{"formula": "manganese tetraboride (MnB₄)", "sg": "Pnnm, no. 58", "case": "+1.5% uniaxial strain along [100]", "xc": "PBEsol+DMFT", "largest screened d-shell local moment in the paramagnetic phase [Bohr magnetons]": 0.428, "max. d-shell μ_inst [Bohr magnetons]": 1.797, "ratio of the quasiparticle effective mass to the band mass": 1.753}
{"formula": "Nb₆C", "sg": "P3̄1m, no. 162", "xc": "r2SCAN meta-GGA", "E_f [eV atom⁻¹]": -0.04}
{"formula": "AuCu₂GaS₄", "sg": "I4̄2m, no. 121", "case": "-1% biaxial strain in the (001) plane", "xc": "HSE06 hybrid DFT", "calculated energy gap [eV]": 0.00}
{"formula": "KTi2NbO6", "sg": "C2/m", "xc": "SevenNet-0 (machine-learned potential)", "minimum optical phonon frequency ω_min at the Γ point (imaginary modes negative) [cm-1]": -40.65}